Computed values

We ran r²SCAN on Ir substituting for V in B2 VRu [Pm-3m] (1 in 16) and found that its lattice constant a is 2.994 Å, its mean distance from the doped site to its 8 nearest neighbours is 2.754 Å and its change in volume per atom is 0.791 %. When HfTe2Cl2 [C2/m] is calculated with GGA-PBEsol, the lattice constant a is 6.527 Å, the lattice constant b is 12.71 Å, the lattice constant c is 7.179 Å, the density is 6.311 g/cm³, the mean distance to the nearest neighbour is 2.620 Å and the β of the conventional cell is 116.9 °.